Compound & Space group & System & Theory & Remark & Result \\
\hline
amorphous Ga-Zn oxide (Ga:Zn = 1:1) & - & O atom (bonded to 1 Ga and 2 Zn; 3.14 Å from the defect) at an O vacancy holding two H (charge +2; as one H on metal and a hydroxyl; the missing O was bonded to 1 Ga and 2 Zn; nearest metals Ga at 1.7 Å, Zn at 2.1 Å, Zn at 2.1 Å, Zn at 2.9 Å and Zn at 3.8 Å) & HSE06 on r2SCAN geometries & such values missed their lab check; a learned potential made the glass & quadrupole coupling C_Q of ¹⁷O 3.84 MHz \\
hafnium(IV) carbide & Fm$\bar{3}$m & Ni in an interstitial position & PBEsol on r2SCAN geometries & not checked against measurements & solution energy (against bulk Ni) 4.95 eV \\